Simulation summary

HSE06 predicts that YbGe2VO7 in P1 has a maximum absolute site-projected moment within V spheres of 1.52 μ_B and a maximum absolute site-projected moment within Yb spheres of 0.98 μ_B. HSE06 predicts that FePaSi2O8 in I-4m2 has a maximum absolute site-projected moment within Fe spheres of 4.20 μ_B. HSE06 gives the sodium titanium oxide NaTi8O13 in P1 a maximum absolute site-projected moment within Ti spheres of 0.66 μ_B. HSE06 gives the strontium silver bismuth fluoride SrAg2BiF8 in P-1 a maximum absolute site-projected moment within Ag spheres of 0.34 μ_B.